First-principles data

1. reaction Me-amd* → CH3NC(CH3)NCH2* + H* on Co/Si-terminated CoSi(100), Me-amd: N,N'-dimethylacetamidinate: optB88-vdW//rev-vdW-DF2 (remark: not checked against measurements) reaction energy (each species adsorbed separately) 0.44 eV
2. two-atom system of uncharged Cl and Zn in free space, lowest electronic state found, classical scattering, repulsive part of the potential, vs. center-of-mass energy: scalar-relativistic LDA (remark: not checked against measurements) momentum-transfer cross section (at 100 eV) 3.15 Å², momentum-transfer cross section (at 300 eV) 1.86 Å², momentum-transfer cross section (at 1000 eV) 0.981 Å², momentum-transfer cross section (at 3000 eV) 0.469 Å²
3. Al2Ca (space group Fd-3m), 0.2 at.% excess Ca: PBEsol + transition-state theory with r2SCAN vibrations (remark: the same calculation in r2SCAN missed its lab check on diffusion in compounds; a lower path may exist) Arrhenius activation energy at 300 °C of the net-transport (not tracer) diffusivity of Ca 1.51 eV, log10 of the net-transport (not tracer) diffusivity of Ca in cm²/s at 100 °C -25.3, log10 of the net-transport (not tracer) diffusivity of Ca in cm²/s at 300 °C -18.2, log10 of the net-transport (not tracer) diffusivity of Ca in cm²/s at 400 °C -16.3
4. the aqueous reaction H2O2 + SiH2(GeH3)2 → H2O + SiH2(GeH3)(OGeH3), undissociated molecules at 1 mol/L in pure water, no explicit solvent: LC-ωPBE-D3(BJ)/SMD//B3LYP-D4 (remark: checked against only a few measurements) Gibbs energy of reaction at 25 °C -411.7 kJ/mol
5. the reaction SiHBr3* → SiHBr2* + Br* on Mo(110): RPBE//rev-vdW-DF2 (remark: not checked against measurements) reaction energy (each species adsorbed separately) -2.58 eV
6. amorphous HfO2 surface bearing 6.7 OH groups per nm², reaction Hf(MeCp)2Me2 → Hf(MeCp)2Me* + Me* (Hf(MeCp)2Me2 = dimethylbis(methylcyclopentadienyl)hafnium), 1.19 nm² surface unit cell, gas-phase pressure of 10 Pa: transition-state theory on optB88-vdW//r2SCAN+rVV10 (remark: r2SCAN+rVV10 missed its lab check on sticking probabilities; a lower path may exist; crowded by its periodic images; one patch of a glass that a learned potential made; other bonds change too; with estimated vibrations) log10 of the rate constant of the reaction from the adsorbed state in s⁻¹ (250 °C) -3.4
7. clean Ru(0001), reaction [C5H9O2]* + Hf(NMe2)4 → NMe2* + [C5H9O2]Hf(NMe2)3* (Hf(NMe2)4 = tetrakis(dimethylamido)hafnium) at a full inhibitor layer of pivalic acid (bound by tBuCOOH → C5H9O2* + ½ H2; 3.8 per nm²), less one molecule per cell,, supercell area of 1.57 nm²: rev-vdW-DF2//r2SCAN+rVV10 (remark: not checked against measurements) transition-state energy (relative to the separated reactants) 1.32 eV, activation barrier (from the adsorbed state) 2.15 eV
8. methylated amorphous SiO2 as a model for SiOCH, with 2.8 Si–CH3 nm⁻² and 1.4 OH nm⁻², reaction O-H* + MoCp2H2 → O-MoH2(C5H5)* + CpH (MoCp2H2 = bis(cyclopentadienyl)dihydridomolybdenum), 1.45 nm² surface unit cell, gas-phase pressure of 10 Pa: transition-state theory on r2SCAN+rVV10 (remark: not checked against measurements; one patch of a glass that a learned potential made; the slab may have a lower form) Arrhenius activation energy of desorption of the gaseous product (250 °C) 1.34 eV, log10 of the prefactor of desorption of the gaseous product in s⁻¹ (250 °C) 19.1, log10 of the rate constant of desorption of the gaseous product in s⁻¹ (250 °C) 6.2
9. amorphous Ga-Zn-O with Ga:Zn = 1:1, O atom (bonded to 2 Ga and 2 Zn; 3.87 Å from the defect) at an O vacancy holding two H (charge +2; as one H on metal and a hydroxyl; the missing O was bonded to 2 Ga and 2 Zn; nearest metals Ga at 1.8 Å, Zn at 2.6 Å, Zn at 2.9 Å, Ga at 3.0 Å and Zn at 3.1 Å): DFT-r2SCAN (remark: such values missed their lab check; a learned potential made the glass) quadrupole coupling C_Q of ¹⁷O -2.16 MHz, field-gradient asymmetry η 0.75
10. HF-mediated Si–O bond scission in the SiO2 model cluster Si(OSiH3)2Cl-OSiH3 in water, 1 M etchant, 3 more waters treated explicitly, associative channel: r2SCAN-D4/SMD//B3LYP-D4 (remark: this method missed its lab check; a structure keeps a stray imaginary mode) Gibbs energy of the second intermediate relative to the separated reactants (adduct, 25 °C) 39.2 kJ/mol
11. ferroelectric LiTaO3 (space group R3c), P on O's site, in the growth that favours it most, with chemical potentials relative to the elements of -0.2 eV for P and -3.63 eV for O: r2SCAN with HSE06 band edges (remark: not checked against measurements) formation energy with Fermi level at valence band top (charge -1) 8.19 eV, formation energy with Fermi level in mid gap -0.16 eV
12. amorphous Al2O3 surface bearing 7.2 OH groups per nm², H2O adsorbed on a full inhibitor layer of acetic acid (bound by AcOH + OH* → C2H3O2* + H2O; 5.4 per nm²), supercell area of 1.11 nm²: transition-state theory on HSE06-D3(BJ)//r2SCAN+rVV10 (remark: r2SCAN+rVV10 missed its lab check on layers' densities and losses; one patch of a glass that a learned potential made; the slab has a lower form) Arrhenius activation energy of molecular desorption (250 °C) 0.82 eV, log10 of the rate constant of molecular desorption in s⁻¹ (150 °C) 7.6, log10 of the rate constant of molecular desorption in s⁻¹ (250 °C) 9.5, log10 of the rate constant of molecular desorption in s⁻¹ (350 °C) 10.7, log10 of the rate constant of molecular desorption in s⁻¹ (450 °C) 11.6
13. reaction Rh(acac)(cod)* → Rh(cyclo[CH2CH2CHCHCH2CHCHCH])(acac)* + H* on Rh(111) precovered with 2.5 CH3 per nm², 1.57 nm² cell, acac: acetylacetonate, cod: 1,5-cyclooctadiene: harmonic transition-state theory on r2SCAN+rVV10//rev-vdW-DF2 (remark: the same calculation in rev-vdW-DF2 missed its lab check on clean surfaces' barriers; the search may have missed a lower arrangement of the layer; any barrier to entering the layer is left out; the slab's lower magnetic state isn't used; may be too fast, as any rise to the separated fragments isn't counted) log10 of the reaction probability per collision from the gas (300 °C, if the layer doesn't block it) 0.0
14. the reaction Rh(CH3CH(CH2)CH3)(CO)2* + H* → Rh(CO)2* + CH3CH(CH3)CH3* on Al/Rh-terminated RhAl(110): harmonic transition-state theory on RPBE//rev-vdW-DF2 log10 of the forward rate constant in s⁻¹ (200 °C, per site at unit coverages) 7.5, log10 of the forward rate constant in s⁻¹ (300 °C, per site at unit coverages) 8.5, log10 of the forward rate constant in s⁻¹ (400 °C, per site at unit coverages) 9.2, log10 of the backward rate constant in s⁻¹ (300 °C, per site at unit coverages) -0.8
15. solid Hf(C12H26N2O2)(OiPr)2 (C12H26N2O2 has SMILES CN(CCN(C)CC(C)(C)[O-])CC(C)(C)[O-]), molecular crystal, space group P-1, Z = 2 in the primitive cell, hypothetical structure based on the Ti analogue: rev-vdW-DF2 (remark: this method missed its lab check on differences between like compounds; this functional's sublimation energies depend on the pseudopotentials) static sublimation energy (no vibrations) 123.9 kJ/mol, sublimation enthalpy at 298 K (estimated as the static energy minus 2RT) 118.9 kJ/mol, energy to separate the crystal into unrelaxed molecules 129.4 kJ/mol, energy change of a free molecule on relaxing from its shape in the crystal -5.5 kJ/mol
16. clean (100)-oriented TiN surface, reaction [CHO2]* + Ru(tmm)(CO)3 → [CHO2]Ru(tmm)(CO)2* + CO (Ru(tmm)(CO)3 = tricarbonyl(trimethylenemethane)ruthenium) at a full inhibitor layer of HCOOH (bound by HCOOH → CHO2* + ½ H2; 5.6 per nm²), supercell area of 1.78 nm²: rev-vdW-DF2//r2SCAN+rVV10 (remark: not checked against measurements) reaction energy (from the separated reactants to the adsorbed products) 1.54 eV, reaction energy (from the separated reactants to the separated products) 1.55 eV
17. zinc-blende gallium monophosphide (space group F-43m), H interstitial, charge state 0, total spin 1/2, approximate point group C3v: DFT-HSE06 (remark: this charge is never the stable one) net spin on all the Ga atoms 0.47 electrons, net spin on all the H atoms 0.20 electrons, net spin on all the P atoms 0.33 electrons
18. Ge-Si bond breaking by F⁻(aq) in SiGe modeled as a GeH(GeH3)2-SiH3 cluster, direct mechanism with no adduct intermediate, 3 additional explicit waters, etchant concentration 1 mol/L: r2SCAN-D4/SMD//B3LYP-D4 (remark: this method missed its lab check; no saddle was found, so a constrained structure stands in for it) Gibbs energy of the first transition state relative to the separated reactants (Ge-F forms and Ge-Si breaks, 25 °C) 176.2 kJ/mol, Gibbs energy of the second transition state relative to the separated reactants (Ge-O forms, 25 °C) 180.3 kJ/mol
19. cubic nickel monoaluminide (NiAl) (space group Pm-3m), Cl_{i} migration, at the highest-energy saddle point for 3D diffusion, Cl coordinated by 2 Ni and 3 Al: DFT-r2SCAN shortest Cl-Ni distance 2.05 Å, shortest Cl-Al distance 2.10 Å, distance of Cl from the nearest ideal Al site 1.47 Å, length of Cl's hop 1.08 Å
20. Ir(111) with one fcc-bound O atom per four top-layer Ir atoms (2×2 periodicity), C atom (bonded to 3 H and C) of intact adsorbed acetic acid, surface coverage 0.98 nm⁻²: PBEsol ΔSCF on r2SCAN+rVV10 geometries (remark: at best metastable, as a reacted form is lower; the hole is probably overscreened in this small cell) core-level C 1s binding energy (from the Fermi level, calibrated to one measured line) 285.40 eV
21. ZB indium monophosphide, P self-interstitial, charge +2, spin 1/2, about C3v symmetry, nucleus: P with 1 P at 2.34 Å and 4 In at 2.63 to 2.75 Å, 2.34 Å from the atom with the most spin, mean of 3 alike: PBEsol on HSE06 geometries (remark: this charge is never the stable one) net spin on the atom (in its Voronoi cell) 0.077 electrons
22. amorphous In-Zn-O with In:Zn = 1:3, O atom (bonded to 4 Zn; 3.50 Å from the defect) at interstitial H (charge -1; as a hydroxyl; nearest metals Zn at 2.2 Å, Zn at 2.3 Å, Zn at 2.4 Å, Zn at 2.6 Å and In at 2.8 Å): LAK on r2SCAN geometries (remark: such values missed their lab check; a learned potential made the glass; it may ionize in a larger cell; metals trap two of the electrons, and in HSE06 such forms are almost never as stable as charge +1) quadrupole coupling C_Q of ¹⁷O 4.91 MHz
23. contact between (111)-oriented fcc Cu and (110)-oriented CsCl-type IrAl, lower crystal first, 12:5 ratio of surface cells, max. strain 1.7%, 5° between close-packed directions of adjacent crystals: DFT-r2SCAN (remark: an idealized interface) net Bader charge per area of the lower Cu -1.5 e/nm², net Bader charge per area of the upper IrAl 1.5 e/nm²
24. cubic cobalt monoaluminide (CoAl) (space group Pm-3m), V_Al–C complex: DFT-r2SCAN (remark: not checked against measurements; run without spin, though r2SCAN would give the crystal moments) log10 of the vacancies per host atom needed to trap half of the C (100 °C) -32.2, log10 of the vacancies per host atom needed to trap half of the C (400 °C) -18.2, log10 of the vacancies per host atom needed to trap half of the C (800 °C) -11.7